DFT results

When a (001)-oriented surface of AlLiO$_6$Si$_2$ in C2/c (film 4.9 angstroms in thickness) is calculated with HISS, the ionisation energy is 8.05 eV.
We ran r2SCAN+SOC on In substituting for Al (next to 3 Ga, 2 Ge and 5 W) in W3GaAl3Ge2 in C2 (1 in 9) and found that its D(E) averaged from about 0.4 eV below to about 0.4 eV above E$_F$ is 0.319 states/eV per atom.
We ran SevenNet-0 (machine-learned potential) on AsScTeY in R3m and found that its lowest zone-center optical phonon frequency (negative if imaginary) is 90.04 cm⁻¹.
We ran r2SCAN+D3(BJ) on a neutral Se vacancy (Vac$_\text{Se}$) (site 2 of 2) in Se$_2$V in P6$_3$/mmc (36-atom host supercell, V-rich regime) (remark: doubtful: the cells may differ in a second way, such as a distortion that only some of them made, so their differences needn't come from the stated change) and found that its E$_{form}$ is -0.07 eV.
We ran PET-MAD-S 1.6 (machine-learned potential) on CGe$_4$Si$_5$ in Cm and found that its heat of formation is 0.19 eV atom⁻¹.
When a neutral Cl vacancy (V$_\text{Cl}$) in Cl$_2$Cs$_2$F$_4$Rh in I4/mmm (36-atom supercell, referenced to the pure elements) is calculated with r2SCAN meta-GGA, the E$_{form}$ is 1.68 eV.
When substitutional Sn on the Si site (Sn$_\text{Si}$) (5-fold site) in Au$_4$Si$_3$Sr$_2$Zn in C222 (1-in-9 replacement) is calculated with vdW-DF (remark: doubtful: it includes the strain energy of another functional's geometry), the substitution energy is -0.07 eV.
We ran HSE06 hybrid DFT on As$_3$Ga$_7$P$_4$ in Cm and found that its calculated largest gap near E$_F$ is 2.039 eV and its calculated HOMO-LUMO gap is 2.039 eV.